Simulation summary

Compound & Space group & System & Method & Remark & Result \\
\hline
1T-hafnium disulphide & - & Rh_{Hf} & HSE06 hybrid DFT & a charge may not be stable; a lower state may be missing; a further charge may be stable & upper limit of the stable charge-state range 0.00 e \\
near-interface oxygen vacancy in the HfO₂/In-terminated InP(001) stack & - & 2.1 Å into the amorphous HfO2 from interface 1, the upper cation-terminated (001) face of InP against HfO2, at a site bonded to 3 Hf & HISS & one site in one model; a metastable level in HSE06; includes a wider rearrangement of the stack; the carrier is trapped on other atoms nearby; not converged with the cell's size; the same calculation in HSE06 missed its lab check & +1/0 trap level above the InP valence band edge 0.73 eV \\
gas-phase silylation Ir(acac)3 + SiH4 → Ir(SiH3)(acac)2 + Hacac & - & Hacac: acetylacetone (enol), acac: acetylacetonate & ωB97M-V//ωB97X-D3(BJ) & not checked against measurements & ΔHr(T = 298 K) 13.1 kJ mol⁻¹; Gibbs free energy of reaction at 100 °C and 1 bar -12.2 kJ mol⁻¹; Gibbs free energy of reaction at 200 °C and 1 bar -19.4 kJ mol⁻¹; Gibbs free energy of reaction at 300 °C and 1 bar -26.5 kJ mol⁻¹; Gibbs free energy of reaction at 400 °C and 1 bar -33.7 kJ mol⁻¹ \\
net deposition reaction 5TiCl₄(g) + 13SiH₃N(CH₃)₂(g) = Ti₅Si₃(s) + 13CH₃NCH₂(g) + 10SiCl₂(g) + 26H₂(g) & - & - & r2SCAN+rVV10//rev-vdW-DF2 & this method missed its lab check, putting depositions too far uphill & electronic contribution to the reaction energy 40.16 eV; reaction free energy ΔG(T = 200 °C, pi = 1 bar for each gas) 17.35 eV; reaction free energy ΔG(T = 300 °C, pi = 1 bar for each gas) 13.33 eV; reaction free energy ΔG(T = 400 °C, pi = 1 bar for each gas) 9.27 eV \\
MFM capacitor at V = 0 (film: Pca21 Hf₀.₅Zr₀.₅O₂ (001), both electrodes: TiN (111) with N termination) & - & 8 cation planes thick, ordered alloy, rock-salt TiN strained to fit the film, abrupt single-domain model, polarization counted from cubic fluorite, with 1/2 H added for each outermost cation at its top interface, at the top electrode & PBEsol on r2SCAN+rVV10 geometries & the same calculation in r2SCAN+rVV10 missed its lab check; an electrode reconstructed; includes any change in the interface's bonding & ΔφBn on switching P from pointing toward the electrode to pointing away from it -1.80 eV \\
amorphous gallium-zinc oxide (1:1 Ga:Zn) & - & O atom (bonded to 2 Ga and 1 Zn; 2.98 Å from the defect) at an O vacancy holding one H (charge +1; as H on metal; the missing O was bonded to 1 Ga and 2 Zn; nearest metals Zn at 1.6 Å, Zn at 1.9 Å, Ga at 2.8 Å, Ga at 3.2 Å and Ga at 3.4 Å) & HSE06 on r2SCAN geometries & such values missed their lab check; a learned potential made the glass; includes a lasting rearrangement of the glass & ¹⁷O quadrupole coupling constant (C_Q) -4.25 MHz \\
hafnon (hafnium orthosilicate) & - & Y_{Hf}-Hᵢ complex, charge -1, spin 1/2, about C1 symmetry, nucleus: O with 1 Si at 1.63 Å, 1 Hf at 2.09 Å and 1 Y at 2.41 Å, 1.9 Å from the atom with the most spin & HSE06 hybrid DFT & this charge is never the stable one & p-orbital spin population in the atom's PAW sphere 0.115 electrons \\
Si(100)-(2×1) surface made up of H–Si–Si–NH₂ dimers with all NH₂ groups on one side of the row & - & band of the antisymmetric C-H stretch of CH3 bonded to N (the lower in wavenumber of 2 such; 3 modes per cell) at the reacting site after the step N-H* + Hf(NEtMe)4 → N-Hf(NEtMe)3* + HNEtMe, 1.2 nm² surface cell & r2SCAN+rVV10 & not checked against measurements; the product may have lower forms & IR intensity per cell with the field normal to the surface 36 km/mol \\
N dangling bond (two Si back-bonds) with O at the N site, near the polar-face Si₃N₄/GaN interface & - & 2.5 Å into amorphous Si₃N₄ from interface 2 (N face, (0001̄), of GaN) & HISS & one site in one model; the same calculation in HSE06 missed its lab check & +2/+1 trap level above the GaN valence band edge 1.01 eV \\
O vacancy near the interface of HfO2/SiO2 on Si(001) (model 2) & - & 0.6 Å on the a-SiO₂ side of interface 3, the second one between SiO₂ and HfO₂, at a site bonded to 1 Hf + 1 Si & r2SCAN meta-GGA & one site in one model; shallow levels aren't counted & stable charge state throughout the Si band gap 0.00 e \\
amorphous SiO₂ with one OH group per six Si atoms (Si₃₆O₇₅H₆ model) & - & reaction Si-O + HBr → Si-Br + H-O of one molecule with one Si-O bond, at one typical 1.59 Å bond of the attacked SiO4 unit, leaving O shared by 2 Si with a bond angle of 172°, molecule adjacent prior to reaction & r2SCAN+rVV10 & the glass is a bond-switching model & distance of the departing oxygen atom from the attacked silicon atom 1.59 Å; distance from the molecule-derived Br to the attacked Si site 3.80 Å; distance between the Br of the molecule and the transferred H 1.44 Å; distance of the transferred hydrogen atom from the leaving oxygen atom 2.53 Å \\
Ir(111), with a quarter layer of O in fcc hollows (2×2) & - & surface Ir atom (bonded to 9 Ir, and to C of the adsorbate; 1.2 Å below the adsorbate-free surface's top heavy atom) beside intact adsorbed CH3, coverage 0.98 per nm² & PBEsol ΔSCF on r2SCAN+rVV10 geometries & - & Ir 4f7/2 core-level binding energy relative to EF (calibrated against one experimental peak) 60.37 eV; EB(Ir 4f7/2) − EB(substrate Ir 4f7/2) -0.44 eV \\
tetragonal (P42/nmc) phase of Hf₀.₅Zr₀.₅O₂ doped with K on 6.25% of cation sites, with 4.69% of the O sites vacant for charge compensation & - & zero pressure, one Hf₁₅Zr₁₅K₂O₆₁ SQS & DFT-LDA & the same calculation in r2SCAN+rVV10 missed its lab check; the tetragonal cell is distorted, and is tetragonal only on average & direction-averaged clamped-strain static permittivity 28.9; minimum principal value of the static relative permittivity tensor at fixed strain 23.6; intermediate principal static κ at fixed strain 25.9; highest principal static relative permittivity at constant strain 37.2 \\
CH₂C(CH)CH* fragmentation step giving CH₂CCH* + CH* on a RuAl(110) slab with an Al/Ru mixed termination & - & - & rev-vdW-DF2 & - & C–C separation in the transition state of the bond undergoing scission 2.07 Å; TS imaginary mode frequency with a frozen slab (absolute value) 235 cm⁻¹; q_ads(TS), net Bader charge -1.48 e; ZPE(TS) − ZPE(reactant state) -0.04 eV \\
tetragonal ordered In₀.₅Al₀.₅P & P4̄m2 & Re_{In} & r2SCAN meta-GGA & - & Bader charge on Re for defect charge state q = +2 0.74 e; Bader charge on Re for defect charge state q = +1 0.66 e; Bader charge on Re for defect charge state q = 0 0.57 e; Bader charge on Re for defect charge state q = -1 0.47 e \\
wurtzite gallium(III) nitride & P6₃mc & Ca_{Ga}-Cd_{Ga} complex, charge +1, spin 3/2, about C1 symmetry, nucleus: Ga with 4 N at 1.91 to 1.95 Å, 4.09 Å from the atom with the most spin & DD-PBE0 on HSE06 geometries & a state with opposed spins is lower; the ground state is unsure & nuclear quadrupole coupling constant (NQCC) of gallium-69 -9.55 MHz; net spin within the atom's Voronoi cell -0.004 electrons \\
amorphous In-Ga-Zn oxide (In:Ga:Zn = 1:1:2) & - & 90 O atoms, defect-free, quenched sample 8 & LAK on r2SCAN geometries & such values missed their lab check; a learned potential made the glass & overall mean magnitude of the ¹⁷O NMR quadrupolar coupling C_Q 3.27 MHz; average magnitude of C_Q(¹⁷O) for the 39 O atoms bonded to 3 metals 4.25 MHz; average magnitude of C_Q(¹⁷O) for the 51 O atoms bonded to 4 metals 2.52 MHz \\
amorphous In-Ga oxide (In:Ga = 1:1) & - & O atom (neighbours In at 2.01 Å (which has 6 O), Ga at 2.02 Å (5 O), In at 2.26 Å (7 O), In at 2.29 Å (6 O)), defect-free, quenched sample 8, 1 eV broadening, energy scale calibrated to ZnO's measured peak & r2SCAN with half a core hole & not checked against measurements; a learned potential made the glass & cross section at the 1st of 4 maxima in the O K-edge NEXAFS spectrum 1.06 Mb; σ_peak (O K-edge, 2nd of 4 peaks) 0.80 Mb; O K-edge XANES peak cross-section (peak 3 of 4) 0.79 Mb; O K-edge NEXAFS peak height (absolute cross section, 4th of 4 peaks) 0.94 Mb \\
rutile stannic oxide & P4₂/mnm & Se_{O}, neutral, Se relaxed off-center, directionally averaged & r2SCAN + T-matrix and Boltzmann transport & this method missed its lab check & phononic thermal conductivity at 300 K with 1 × 10¹⁷ defects per cubic centimeter 47.1 W m⁻¹ K⁻¹; lattice component of the thermal conductivity at 300 K with 1 × 10¹⁸ defects per cm³ 46.8 W m⁻¹ K⁻¹; 300 K lattice thermal conductivity at a defect density of 1E19 cm-3 44.4 W m⁻¹ K⁻¹; phonon thermal conductivity at 300 K and a defect density of 1 × 10²⁰ cm⁻³ 32.1 W m⁻¹ K⁻¹; κ_lat(300 K) at a defect concentration of 1×10²¹ cm⁻³ 14.5 W m⁻¹ K⁻¹ \\
Sn-substituted GaAs (F-43m, As-site dopant fraction 6.25%, dopant concentration 1.4×10²¹ cm⁻³) & - & neutral dopants arranged periodically, fixed undoped r2SCAN cell, without spin-orbit interaction & r2SCAN meta-GGA & not checked against measurements & free-hole density normalized to the dopant density (p/N_dop) 1 \\
lead atom replacing gallium in a free-standing GaS monolayer & - & - & HSE06 hybrid DFT & such values missed their lab check & ε(1+/0) − Ev 1.73 eV; Ec − ε(1+/0) 1.51 eV; position of the +1/0 defect transition level relative to E_vac -5.05 eV; ε(0/1-) − Ev 2.25 eV; Ec − ε(0/1-) 0.99 eV; position of the 0/-1 defect transition level relative to E_vac -4.53 eV \\
hydroxyl-covered (0001) face of alpha-Al₂O₃ with 15.3 bridged OH groups/nm² & - & band of the rock of CH3 bonded to Si (mixed with the bend of OH bonded to two Al; the 2nd highest in wavenumber of 3 such; 2 modes per cell) at the reacting site after the step O-H* + O-SiMe2(NMe2)* → (O)2SiMe2* + HNMe2 (earlier: SiMe2(NMe2)2 binds at O-H and loses NMe2 as HNMe2), 1.4 nm² surface cell & rev-vdW-DF2 & such values missed their lab check in r2SCAN+rVV10; the product may have lower forms & intensity-weighted band centre (harmonic) 782 cm⁻¹ \\
otherwise clean GaN(101̄0), one Sc in the nearest like top site (not bonded to the site) & - & reaction NH3(g) + CH3* → NH2* + CH4(g) (exchange with a surface group; the molecule's H atom bonds to the surface group's C atom, and the rest of the molecule stays on the surface) at a surface Ga atom, H adsorbed on a neighbouring N atom, 1.32 nm² slab cell & transition-state theory on HSE06-D3(BJ)//r2SCAN+rVV10 & not checked against measurements; the barrier may be largely the molecule's release from another site & common logarithm of the barrier-crossing frequency per free site, in s⁻¹, from the gas at 1 Torr and 700 °C 0.7; common logarithm of the barrier-crossing frequency per free site, in s⁻¹, from the gas at 1 Torr and 900 °C 0.8; common logarithm of the barrier-crossing frequency per free site, in s⁻¹, from the gas at 1 Torr and 1100 °C 1.0; log₁₀ of the first-order rate constant for reaction from the adsorbed state, in s⁻¹, at 700 °C 4.2; log₁₀ of the first-order rate constant for reaction from the adsorbed state, in s⁻¹, at 900 °C 5.6; log₁₀ of the first-order rate constant for reaction from the adsorbed state, in s⁻¹, at 1100 °C 6.6 \\
monoclinic gallium(III) oxide & - & Au_{Ga}, charge +1, spin 1/2, on the Ga site with 6 O at a mean 2.00 Å, about C1 symmetry, nucleus: O with 2 Ga at 1.84 to 1.93 Å and 1 Au at 2.18 Å, 2.18 Å from the atom with the most spin & HSE06 hybrid DFT & - & p-orbital spin population in the atom's PAW sphere 0.248 electrons \\
(111) SrF₂ & - & reaction Sr* + 2 F* + 2 NH3(g) → Sr vacancy + Sr(NH2)2(g) + 2 HF(g) at a top Sr atom (originally bonded to 7 F), 1.29 nm² supercell & RPBE//r2SCAN+rVV10 & r2SCAN+rVV10 missed its lab check on which materials etch & overall reaction energy, normalised to the number of atoms removed 8.37 eV \\
H₂O₂ + Si(OH)(NHSiH₃)₃ → SiH₃(NH₂) + Si(OH)(OOH)(NHSiH₃)₂ (in water) & - & non-ionized species at 1 mol·L⁻¹ in pure water, solvent not modeled explicitly & DLPNO-CCSD(T)/CBS//B3LYP-D4 plus ωB97M-V/SMD solvation & checked against only a few measurements & Gibbs free energy of reaction at 25 °C -17.7 kJ mol⁻¹ \\
rhombohedral LAO & R3̄c & Cr_{Al}, total spin moment of 1 μB in the +2 charge state and 2 μB in the +1 charge state & DD-r2SCAN & a lower electronic state was found; such values missed their lab check & energy released on relaxing charge state +2 from the equilibrium geometry of charge state +1 to its own 0.86 eV; mean number of phonons emitted (Huang–Rhys factor) on relaxing in charge state +2 from the charge +1 geometry 16; energy of the effective phonon mode at charge +2, 1D configuration coordinate for the +2/+1 transition 46 meV; energy released on relaxing charge state +1 from the equilibrium geometry of charge state +2 to its own 0.94 eV; mean number of phonons emitted (Huang–Rhys factor) on relaxing in charge state +1 from the charge +2 geometry 17; energy of the effective phonon mode at charge +1, 1D configuration coordinate for the +2/+1 transition 47 meV \\
the aqueous cleavage of the Si-O bond of SiF-O at a corner of the cube Si8O12, whose other corners bear H (a cluster model of SiO2) by water & - & 3 further explicit waters, in pure water, associative path & ωB97M-V/C-PCM//B3LYP-D4 & this method missed its lab check & ΔG‡(25 °C, largest rise from reactants or any earlier minimum) 70.4 kJ mol⁻¹; log₁₀(k_TST/s⁻¹) per bond (pure H₂O, 25 °C) 0.5 \\
Zn2SnO4 (P4122) with Ga on 6.25% of the Zn sites (1.5×10²¹ cm⁻³) & - & periodic array of neutral dopants, site beside 6 O, at the undoped r2SCAN lattice, site symmetry 2, no spin-orbit coupling & r2SCAN meta-GGA & the same calculation in HSE06 missed its lab check; another form is close in energy, and other methods may prefer it & Fermi level position above the VBM 3.350 eV; optical band gap widening 1.338 eV; conduction-electron optical mass m_opt 0.471 m0; bare plasma frequency ωp 2.12 eV \\
surface step AlH(CH₃)₂(ads) → AlH(CH₃)(ads) + CH₃(ads) on Al/Sc-terminated Al₃Sc(111) with a preadsorbed N(CH₃)₂ coverage of 4.3 nm⁻² & - & supercell area of 1.16 nm² & r2SCAN+rVV10//rev-vdW-DF2 & this method puts whole depositions too far uphill; the layer rearranges into a higher form than its reference, and a lower one may exist & ΔrE for separately adsorbed species 0.02 eV \\
bilayer of H-MoSTe (S-Mo-Te from the bottom) sliding from AbA BcB to AbA CaC stacking & - & stacking sequence read from the bottom up, capital letters denote anions & rev-vdW-DF2 & not checked against measurements; rough, as the gap is nearly or fully closed; sensitive to the choice of valence shells & interlayer binding energy (in AbA BcB stacking) 24.95 meV/Å²; sliding barrier out of AbA BcB stacking 28.95 meV per unit cell; sliding barrier per area (out of AbA BcB stacking) 2.993 meV/Å²; barrier height ΔE for sliding out of the AbA CaC registry 10.05 meV per unit cell; peak interlayer shear stress (out of AbA BcB stacking) 703 MPa \\
hexagonal lanthana & - & Al_{La}-Sr_{La} complex, charge 0, spin 1/2, about C1 symmetry, nucleus: O with 5 La at 2.63 to 2.79 Å and 3 O at 2.74 to 2.98 Å, with the most spin & HSE06 hybrid DFT & a lower, rearranged state exists & ¹⁷O hyperfine coupling (Axx + Ayy + Azz)/3 -46.1 MHz; ¹⁷O dipolar hyperfine coupling T (A∥ = a_iso + 2T) -121 MHz; quadrupolar coupling constant χ of oxygen-17 -14.8 MHz; nuclear quadrupole coupling asymmetry η 0.01; net spin within the atom's Voronoi cell 0.833 electrons; s-orbital spin population in the atom's PAW sphere 0.012 electrons \\